Computed values

| compound | case | theory | remark | result |
|---|---|---|---|---|
| Fe-for-Ga substitution at the (101̄0) 180° domain wall of wurtzite-structure GaN | IDB* (zigzag) domain wall, total defect charge q = 0, one per 99 Å² of wall area | HSE06 on r2SCAN+rVV10 geometries | not checked against measurements | binding energy to the wall (positive if they attract) 0.067 eV; size of its energy difference between the two domains 0.000 eV |
| Al substituting for Hf at the 180° domain wall on (010) in ferroelectric orthorhombic (Pca2_1) Hf₀.₅Zr₀.₅O₂ | with the tetragonal pattern kept and the polar layers in register, cations ordered in planes that alternate along c, at +1% biaxial strain across the polar axis, charge -1, defect at (0, 0, 0) of the non-polar parent's cell, one defect per 53 Å² of wall | LDA on r2SCAN+rVV10 geometries | not checked against measurements; the wall slides freely from some places; the wall is held partway through a step, so it depends on the defects' spacing; uncorrected for its images' field, which can attract the wall | binding energy to the wall (positive if they attract) 0.388 eV |
| pair of scandium atoms replacing gallium at the 180-degree domain wall on (213̄0) in wurtzite GaN | kinked IDB*, kink spacing 2½ cells, migrating by kink motion, charge state 0, defect at fractional coordinates (0.333, 0.667, 0) and (-0.667, -0.333, 0) of the nonpolar parent cell, one defect per 87 Å² of wall | PBEsol on r2SCAN+rVV10 geometries | not checked against measurements | binding energy to the wall (positive if they attract) 0.119 eV; size of its energy difference between the two domains 0.000 eV |
| substitutional Hf on the Ti site at the 180° domain wall lying in the (100) plane of tetragonal PbTiO₃ | epitaxially strained to SrTiO₃ (a and b fixed), charge state q = 0, defect at fractional coordinates (0.5, 0.5, 0.5) of the non-polar parent cell, one defect per 65 Å² of wall | r2SCAN+rVV10 | not checked against measurements | binding energy to the wall (positive if they attract) 0.081 eV; size of its energy difference between the two domains 0.000 eV |
| C-for-N substitution at the (101̄0) 180° domain wall of wurtzite-structure AlN | IDB*-type zigzag wall, +4% biaxial c-plane strain, defect charge -1, wall area per defect 94 Å² | HSE06 on r2SCAN+rVV10 geometries | not checked against measurements; uncorrected for its images' field, which can attract the wall | binding energy to the wall (positive if they attract) 0.044 eV; size of its energy difference between the two domains 0.000 eV |
| Ti-for-Zn substitution at the (213̄0) 180° domain wall of wurtzite-structure ZnO | IDB* structure, kink-kink separation 2.5 cells, kink-mediated wall motion using the existing kinks, defect charge state q = +2, areal density 1/(89 Å²) on the wall | r2SCAN on r2SCAN+rVV10 geometries | not checked against measurements; uncorrected for its images' field, which can attract the wall | binding energy to the wall (positive if they attract) 0.144 eV; size of its energy difference between the two domains 0.001 eV |
| Ce in place of Hf at the 180° domain wall on (100) in polar orthorhombic (Pca21) HfO2 | with the tetragonal pattern kept and the polar layers in register, charge 0, defect at (0, 0, 0) of the non-polar parent's cell, one defect per 51 Å² of wall | HSE06 on r2SCAN+rVV10 geometries | not checked against measurements; the fixed cell favours places midway through a step | binding energy to the wall (positive if they attract) 0.090 eV |
| missing O atom at the (010) 180° domain wall of ferroelectric orthorhombic HfO₂ (space group Pca2₁) | Pbca-like wall, tetragonal distortion reversed, polar layers in registry, charge state 0, defect at (0.25, 0.75, 0.25) in the nonpolar parent cell, 3-fold coordinated O site, one defect per 106 Å² of wall area | LDA on r2SCAN+rVV10 geometries | not checked against measurements | binding energy to the wall (positive if they attract) 0.015 eV; size of its energy difference between the two domains 0.001 eV |
| Y substituting for Hf at the 180° domain wall on (100) in ferroelectric orthorhombic (Pca2_1) HfO₂ | tetragonal motif maintained across the boundary, polar layers not offset, defect with charge -1 at (0, 0, 0) in the paraelectric parent cell, 51 Å² of boundary per defect | LDA on r2SCAN+rVV10 geometries | not checked against measurements; the fixed cell favours places midway through a step; uncorrected for its images' field, which can attract the wall | binding energy to the wall (positive if they attract) 0.068 eV |
| Sc in place of Al paired with Sc in place of Al at the 180° domain wall on (10-10) in wurtzite AlN | the zigzag inversion boundary IDB*, charge 0, defect at (0.333, 0.667, 0) and (-0.333, 0.333, 0.5) of the non-polar parent's cell, one defect per 93 Å² of wall | HSE06 on r2SCAN+rVV10 geometries | not checked against measurements | binding energy to the wall (positive if they attract) 0.050 eV; size of its energy difference between the two domains 0.000 eV |
| Mg_Al complexed with Hf_Al at the (112̄0) wall between 180° domains in wurtzite-structured AlN | armchair inversion domain boundary, charge state 0, defect pair at (0.333, 0.667, 0) and (-0.667, -0.333, 0) in the nonpolar parent cell, wall area 107 Å² per pair | PBEsol on r2SCAN+rVV10 geometries | not checked against measurements | binding energy to the wall (positive if they attract) 0.004 eV; size of its energy difference between the two domains 0.000 eV |
| Bi in place of Hf at the 180° domain wall on (010) in polar orthorhombic (Pca21) Hf0.5Zr0.5O2 | with the tetragonal pattern reversed and the polar layers in register, which is locally Pbca, cations ordered in planes that alternate along c, charge -1, defect at (0, 0, 0) of the non-polar parent's cell, one defect per 53 Å² of wall | r2SCAN on r2SCAN+rVV10 geometries | not checked against measurements; uncorrected for its images' field, which can attract the wall | binding energy to the wall (positive if they attract) 0.072 eV; size of its energy difference between the two domains 0.000 eV |